Computed values

PtCu2F6 [C2/c] was studied in r2SCAN+rVV10, where its ΔHf equals -1.57 eV per atom. Within r2SCAN, the (110) surface of Gd3ZnO [Pm-3m] (ending in half a plane of Gd over GdZnO) is found to have an outward displacement of the outermost Gd atoms relative to the slab centre of -0.42 Å. The (001) surface of V3O6(AsO4) [P-4m2] (ending in 5 O over V) was studied in r2SCAN+rVV10, where its energy per unit area to cleave the crystal equals 25.0 meV Å⁻² and its direction-averaged surface stress (tensile positive) equals 0.5 N/m. B on C's site next to Mg on Si's site in 4H-SiC [P63mc] was studied in HSE06 (remark: B_C–Mg_Si(+3) can rearrange into a lower defect; B_C–Mg_Si can rearrange into a lower defect), where its pair binding energy (energy cost of separating the pair) for Fermi energy at the valence band edge equals 3.13 eV.